Within TASK, an O atom in an interstitial position near the boundary between monoclinic HfO₂(001) and amorphous SiO₂ (2.1 Å into the monoclinic HfO2 from interface 1, bonded to 1 O at charge +2, bonded to 1 Hf + 2 Si at charge -2) (remark: one site in one model; a metastable level in HSE06; includes a wider rearrangement of the stack; the defect moves or rebonds away from this site; its depth differs with its charge; the same calculation in HSE06 missed its lab check) is found to have a CTL (+2/+1) relative to the m-HfO₂ VBM of 3.00 eV.